Calculated properties

Q: What does r²SCAN give for Li6NBr3 (P21/c)?
A: The energy separation between the two highest valence bands is 0.00 eV.

Task: estimate the r²SCAN result for the 99Ru Mössbauer spectrum of monoclinic InRu2La2 (C2/c).
Answer: Ru isomer shift relative to Ru metal -0.16 mm/s, electric quadrupole interaction parameter eQV_zz for ruthenium 0.71 mm/s, electric field gradient V_zz at Ru 9.16 ×10²¹ V/m² and η of the EFG at Ru 0.95